Computed values

## amorphous Al2O3 surface with an OH density of 7.2 nm⁻², reaction O-H* + MoO2Cl2 → O-MoO2Cl* + HCl at a full inhibitor layer of butylamine (bound by BuNH2 + OH* → C4H10N* + H2O; 3.6 per nm²), 1.11 nm² surface unit cell
rev-vdW-DF2//r2SCAN+rVV10 results
remark: not checked against measurements; an unconfirmed saddle; one patch of a glass that a learned potential made; the slab has a lower form
transition-state energy (relative to the separated reactants): -0.11 eV
activation barrier (from the adsorbed state): 0.66 eV

## amorphous SiO2 of ordinary density, built by bond switching, reaction Si-O + NH3 → Si-NH2 + H-O of one molecule with one Si-O bond, at one 1.62 Å bond picked as typical, with the attacked Si bonded to 4 O, and the leaving O to 2 Si at an angle of 157° to the bond
r2SCAN+rVV10 results
remark: barely checked against measurements; the glass is a bond-switching model; probably about 0.2 eV too low, to judge by coupled cluster on molecules
transition-state energy (relative to the free gas and the empty glass): 1.96 eV
activation barrier (from the molecule's lowest state beside the bond): 2.24 eV

## amorphous SiBCN containing 8 atomic percent hydrogen (modeled as Si28B24N54C8H10), reaction B-N + H2 → B-H + H-N of one molecule with one B-N bond, reaction at one typical bond 1.49 Å long, with 2 N and 1 C around the attacked boron and 1 B and 2 Si around the outgoing nitrogen, whose remaining bonds lie 104° and 129° from the reacting bond
rev-vdW-DF2 on r2SCAN+rVV10 geometries results
remark: barely checked against measurements; the glass is a bond-switching model; other bonds change too; this glass's gap and easiest reactions may be those of defects; probably about 0.2 eV too low, to judge by coupled cluster on molecules
transition-state energy (relative to the free gas and the empty glass): 1.73 eV
activation barrier (from the molecule's lowest state beside the bond): 1.92 eV

## a-Si3N4 surface bearing 4.3 NH2 groups and 4.3 NH groups per nm², reaction N-H* + MoCl5 → N-MoCl4* + HCl at a full inhibitor layer of 1,2-ethanedithiol (bound by ethanedithiol + NH2* → C2H5S2* + NH3; 3.4 per nm²), less one molecule per cell,, 1.16 nm² surface unit cell
rev-vdW-DF2//r2SCAN+rVV10 results
remark: not checked against measurements; an unconfirmed saddle; its edge-sharing tetrahedra may be unusually reactive; one patch of a glass that a learned potential made; the reference layer relaxed to a lower form; the slab has a lower form
transition-state energy (relative to the separated reactants): 0.07 eV
activation barrier (from the adsorbed state): 1.27 eV
shift of the transition-state energy by the inhibitor (inhibited less uninhibited surface, each at its best site): 0.91 eV

## clean Ru(0001) surface, reaction [C2H3O2]* + Ru(chd)(CO)3 → [C2H3O2]Ru(chd)(CO)2* + CO (Ru(chd)(CO)3 = tricarbonyl(1,3-cyclohexadiene)ruthenium) at a full inhibitor layer of acetic acid (bound by AcOH → C2H3O2* + ½ H2; 7.6 per nm²), less one molecule per cell,, 1.57 nm² surface unit cell
optB88-vdW//r2SCAN+rVV10 results
remark: not checked against measurements; from a constrained structure, not a true saddle
transition-state energy (relative to the separated reactants): 1.70 eV
activation barrier (from the adsorbed state): 2.32 eV

## bare W(110), reaction Mo(C6H6)2 → C12H11Mo* + H* (by C-H scission) at a full inhibitor layer of butanethiol (bound by BuSH → C4H9* + S* + ½ H2; 2.7 per nm²), 1.48 nm² cell
rev-vdW-DF2//r2SCAN+rVV10 results
remark: not checked against measurements; a structure isn't fully relaxed; from a constrained structure, not a true saddle; the inhibitors move aside, over an unknown barrier; the top may be a constrained point on the way into the layer; the true top may be higher
transition-state energy (relative to the separated reactants): 1.39 eV
shift of the transition-state energy by the inhibitor (inhibited less uninhibited surface, each at its best site): 4.59 eV

## amorphous HfO2 surface with an OH density of 6.7 nm⁻², reaction O-[C3H9Si]* + Ru(EtCp)2 → O-Ru(EtCp)* + [C3H9Si]EtCp (Ru(EtCp)2 = bis(ethylcyclopentadienyl)ruthenium) at a full inhibitor layer of (dimethylamino)trimethylsilane (bound by SiMe3(NMe2) + H* → SiC3H9* + C2H7N; 2.5 per nm²), 1.19 nm² surface unit cell
rev-vdW-DF2//r2SCAN+rVV10 results
remark: not checked against measurements; from a constrained structure, not a true saddle; one patch of a glass that a learned potential made
transition-state energy (relative to the separated reactants): 4.20 eV
activation barrier (from the adsorbed state): 4.97 eV

## PSG with a 1:8 P:Si atomic ratio (modeled as Si32P4O74), reaction P-O + HF → P-F + H-O of one molecule with one P-O bond, attack on the P of an PO4 unit at one 1.58 Å bond chosen for a low saddle point, leaving O shared by 2 P with a bridging angle of 132°
r2SCAN+rVV10 results
remark: barely checked against measurements; the glass is a bond-switching model; other bonds change too; probably about 0.2 eV too low, to judge by coupled cluster on molecules; the highest of 3 saddles; the H passes by way of another atom; a higher saddle may lie on the way
transition-state energy (relative to the free gas and the empty glass): 0.34 eV

## clean (100)-oriented TiN surface, reaction [C6H13S]* + MoO2Cl2 → Cl* + [C6H13S]MoO2Cl at a full inhibitor layer of hexanethiol (bound by HexSH → C6H13S* + ½ H2; 5.6 per nm²), 1.78 nm² surface unit cell
rev-vdW-DF2//r2SCAN+rVV10 results
remark: not checked against measurements; from a constrained structure, not a true saddle; the top may be a constrained point on the way into the layer
transition-state energy (relative to the separated reactants): 1.73 eV

## bare Mo(110), reaction MoO2Cl2 → MoOCl* + O* + Cl* (in which further bonds part too), 1.12 nm² cell
rev-vdW-DF2//r2SCAN+rVV10 results
remark: r2SCAN+rVV10 missed its lab check on barriers; a higher saddle may lie on the way; a lower path may exist; a structure isn't fully relaxed; other bonds change too
transition-state energy (relative to the separated reactants): -4.64 eV
largest barrier from a minimum on the path itself: 0.09 eV

## clean Cu(111) surface, reaction Ru(EtCp)2 → Ru(EtCp)* + EtCp* (Ru(EtCp)2 = bis(ethylcyclopentadienyl)ruthenium) at a full inhibitor layer of butylphosphonic acid (bound by BuPO3H2 → PC4H10O3* + ½ H2; 5.4 per nm²), 1.48 nm² surface unit cell
rev-vdW-DF2//r2SCAN+rVV10 results
remark: not checked against measurements; a surface atom is drawn up, over an unknown barrier; from a constrained structure, not a true saddle
transition-state energy (relative to the separated reactants): 4.06 eV
activation barrier (from the adsorbed state): 4.58 eV
shift of the transition-state energy by the inhibitor (inhibited less uninhibited surface, each at its best site): 3.96 eV